According to ωB97M-V/C-PCM//B3LYP-D4, the aqueous cleavage of the Si-O bond of Si(OSi(OH)3)F2-OSi(OH)3 (a cluster model of SiO2) by water (associative reaction in pure water with 3 more waters included explicitly) (remark: this method missed its lab check) has a free energy of activation ΔG<sub>act</sub> (25 °C, max. rise from reactants or any prior minimum) of 47.7 kJ mol⁻¹ and a lg(k/s⁻¹) per bond from Eyring theory in pure H2O at 25 °C of 4.4.
According to PBE0-D3(BJ)/SMD//B3LYP-D4, the wet-etch step in which aqueous HF<sub>2</sub>⁻ cleaves the SiC or SiCO model cluster Si(OH)<sub>3</sub>-CH<sub>2</sub>SiH<sub>3</sub> at the Si-C bond (2 further explicit waters, etchant at 1 mol/L, an alternative to the lowest path found, dissociative path) (remark: this method missed its lab check) has a free energy of activation ΔG<sub>act</sub> (25 °C, max. rise from reactants or any prior minimum) of 167.4 kJ mol⁻¹.